RPBE//r²SCAN+rVV10 run on OH/NH-terminated β-Si3N4(0001) (6.0/6.0 per nm²) after swapping 0.7 OH per nm² for F, periodic surface cell, 1.50 nm² in area (remark: the starting surface has a lower form) finished: shift of the vacuum level from the unmodified surface (against the potential deep in the slab) = -0.04 eV
rev-vdW-DF2 run on the reaction SiHCH2CHCH2* → CH2CHCH2* + SiH* on Co/Si-terminated CoSi(100) finished: C-Si distance in the transition state (breaking bond) = 2.28 Å, magnitude of the transition state's imaginary frequency (rigid slab) = 177 cm-1, net Bader charge on the adsorbate in the transition state = -0.23 e, zero-point correction to the forward barrier = -0.02 eV
DFT-LDA run on rutile-structured TiO2 with 2 gallium substituted for titanium and 1 missing oxygen atom per 8 formula units, most stable configuration found, (110)-oriented film, -2% in-plane biaxial strain, Cm symmetry, axes of the ideal rutile cell, a ≤ b (remark: the same calculation in PBEsol on the r2SCAN+rVV10 structure missed its lab check; for one orientation of the dopants) finished: optical permittivity along a = 5.99, optical permittivity along b = 5.99, optical permittivity along c = 6.75
r2SCAN meta-GGA run on a-InGaZnO (In:Ga:Zn = 1:1:4), O atom (bonded to 3 In and 1 Zn; 3.82 Å from the defect) at interstitial H (charge +1; as a hydroxyl; nearest metals Zn at 2.5 Å, Zn at 2.5 Å, In at 2.6 Å, Zn at 2.7 Å and In at 2.7 Å) (remark: not checked against measurements; a learned potential made the glass; includes a lasting rearrangement of the glass; without the cell's charged background, about 0.2 eV higher per unit of positive charge; with the core hole its sign may differ) finished: initial-state O 1s binding-energy shift (relative to its element's mean in the defect-free film) = -0.18 eV, initial-state O 1s binding-energy shift (relative to the same atom without the defect) = 0.10 eV